Simulation summary

stannite HgCu<sub>2</sub>GeS<sub>4</sub> (I-42m), Au incorporated on the Hg sublattice (AuHg), 1 in 4 / r²SCAN / lattice parameter a 5.491 Å / average of the 4 shortest interatomic distances from the doping site 2.486 Å / change in average atomic volume -0.904 %
skutterudite rhodium triphosphide, Sb incorporated on the P sublattice (SbP), 1 in 24 / r²SCAN / lattice parameter a 8.085 Å / average of the 4 shortest interatomic distances from the doping site 2.492 Å / change in average atomic volume 2.182 %
triclinic Sn<sub>2</sub>Si<sub>4</sub>C<sub>3</sub>Ge<sub>3</sub> (P1) / r²SCAN / lattice parameter a 3.542 Å / cell length b 5.993 Å / cell parameter along the c axis 9.737 Å
BaCrSn2F8 (P-1) / r2SCAN+rVV10 / lattice parameter a 4.201 Å / cell length b 6.324 Å / cell parameter along the c axis 7.121 Å
rhombohedral WNb<sub>2</sub>HfC<sub>3</sub> (R3m), Mo incorporated on the Nb sublattice (MoNb) (3-fold site), 1 in 14 / r²SCAN / lattice parameter a 3.139 Å / cell parameter along the c axis 30.54 Å / average of the 3 shortest interatomic distances from the doping site 2.158 Å / change in average atomic volume -0.508 %
TaW3SSe7 (Cm), Te substituting for Se (site 4 of 7), 7.14% Te / r2SCAN+D3(BJ) / lattice parameter a 26.62 Å / cell length b 3.333 Å / cell parameter along the c axis 5.774 Å / average of the 3 shortest interatomic distances from the doping site 2.708 Å / change in average atomic volume 1.559 %
delafossite copper indium oxide, Br incorporated on the O sublattice (BrO), 1 in 14 / r²SCAN / lattice parameter a 3.366 Å / cell parameter along the c axis 17.80 Å / d<sub>avg</sub> (doped site to nearest atom) 2.126 Å / change in average atomic volume 5.850 %
monoclinic TaZr<sub>2</sub>HfSe<sub>8</sub> (C2/m), Sb incorporated on the Se sublattice (SbSe) (site 4 of 4), 1 in 16 / r2SCAN+D3(BJ) / lattice parameter a 25.73 Å / cell length b 3.684 Å / cell parameter along the c axis 6.403 Å / average of the 3 shortest interatomic distances from the doping site 2.902 Å / change in average atomic volume 0.293 %
cubic Cu<sub>4</sub>PtNb (F-43m), Zn incorporated on the Cu sublattice (ZnCu), 1 in 16 / r²SCAN / lattice parameter a 6.768 Å / average of the 6 shortest interatomic distances from the doping site 2.394 Å / change in average atomic volume 0.545 %
CuAu-type IrNb, Mo incorporated on the Nb sublattice (MoNb), 1 in 16 / r²SCAN / lattice parameter a 2.857 Å / cell parameter along the c axis 3.867 Å / average of the 12 shortest interatomic distances from the doping site 2.769 Å / change in average atomic volume -0.324 %
HfAuAl (F-43m) / r²SCAN / lattice parameter a 6.250 Å
hexagonal yttrium indium oxide (P6<sub>3</sub>cm), Gd incorporated on the Y sublattice (GdY) (site 2 of 2), 1 in 6 / GGA-PBEsol / lattice parameter a 6.281 Å / cell parameter along the c axis 12.23 Å / average of the 7 shortest interatomic distances from the doping site 2.369 Å / change in average atomic volume 0.443 %
V5MnRu6 (Cmmm) / GGA-PBEsol (remark: not the ground state) / lattice parameter a 4.205 Å / cell length b 12.58 Å / cell parameter along the c axis 5.944 Å / mass density 9.675 g/cm^3 / average nearest-neighbor distance 2.538 Å / shortest interatomic distance 2.517 Å
monoclinic Pd<sub>3</sub>IrNb<sub>4</sub>Si<sub>4</sub> (Pm), Zr incorporated on the Nb sublattice (ZrNb) (site 3 of 4), 1 in 8 / r²SCAN / lattice parameter a 6.466 Å / cell length b 3.793 Å / cell parameter along the c axis 7.406 Å / average of the 13 shortest interatomic distances from the doping site 2.925 Å / change in average atomic volume 0.965 %
tetragonal PdRuYSi<sub>2</sub> (I-4m2), Ga incorporated on the Si sublattice (GaSi), 1 in 10 / r²SCAN / lattice parameter a 4.072 Å / cell parameter along the c axis 10.06 Å / average of the 5 shortest interatomic distances from the doping site 2.485 Å / change in average atomic volume 0.896 %
monoclinic PbThRb<sub>2</sub>S<sub>4</sub> (P2/m), Sn incorporated on the Pb sublattice (SnPb), 1 in 4 / HSE / lattice parameter a 7.428 Å / cell length b 4.258 Å / cell parameter along the c axis 7.997 Å / average of the 6 shortest interatomic distances from the doping site 2.941 Å / change in average atomic volume -0.433 %